Ni2Mn3O8 (space group C2/m, No. 12); HSE06; calculated minimum direct band gap 3.07 eV
FrTiI3 (space group C2/m, No. 12); HSE06; calculated minimum direct band gap 2.40 eV; calculated energy gap including spin-orbit interaction 2.33 eV